First-principles data

crystal; symmetry; method; volume [Å³ per atom]
Cu2O2(SeO4); C2; r²SCAN+rVV10; 11